{"formula": "copper cobalt scandium fluoride (CuCoScF₇)", "sg": "P1̄", "xc": "r2SCAN+U", "cell volume per atom [Å^3/atom]": 12.2}
{"formula": "Li3CrTi4N8", "sg": "C2/m", "case": "double counting: following, bands: pbesol, kelvin: 600", "xc": "PBEsol+DMFT at 600 K", "magnetic-ion character at the poorer band edge in DMFT, set to 0 if gapless or if a wide band determines the gap [%]": 0.00}
{"formula": "Ag₂InO₆Sb", "sg": "P1̄", "xc": "r2SCAN+rVV10", "volumetric mass density [g/cc]": 7.07, "formation energy with respect to competing phases [meV per atom]": 50, "crystal binding energy relative to isolated atoms [eV/atom]": 3.99, "N(EF) [per eV per atom]": 0.08}
{"formula": "K5NaHg3PbSn2", "sg": "Ama2", "xc": "HSE06 with spin-orbit coupling", "theoretical energy gap [eV]": 0.19}
{"formula": "scandium manganese boride (Sc₂MnB₂)", "sg": "P4/mbm", "xc": "DFT-r2SCAN", "magnetization M [μB per atom]": 0.00}
{"formula": "Ti2FeCoSi", "sg": "Cm", "xc": "DFT-r2SCAN", "E_form [eV/atom]": -0.51}
{"formula": "Cu2RuTe3", "sg": "Pm", "xc": "r2SCAN+rVV10", "magnetization M [μB per atom]": 0.00}
{"formula": "manganese tantalum oxide (Mn₄Ta₂O₉)", "sg": "P3̄c1", "xc": "r2SCAN+U", "rigidity modulus [GPa]": 56, "modulus of elasticity in tension [GPa]": 150}
{"formula": "Fe-Ni compound Fe₃Ni₈", "sg": "C2/m", "xc": "DFT-r2SCAN", "cell volume per atom [Å^3/atom]": 10.9}
{"formula": "Li8TiTc12N24", "sg": "P2", "xc": "r2SCANh", "cell volume per atom [Å^3/atom]": 9.4}
{"formula": "copper ruthenium oxide (CuRuO₅)", "sg": "P1̄", "xc": "r2SCAN+rVV10", "maximum local moment m_max [μB]": 1.01, "magnetisation μ0M [T]": 0.24, "modulus of the electron spin polarization P(EF) [%]": 99}
{"formula": "CuLa₂N₄Si", "sg": "P1̄", "case": "without spin polarization", "xc": "DFT-r2SCAN", "theoretical energy gap [eV]": 0.57}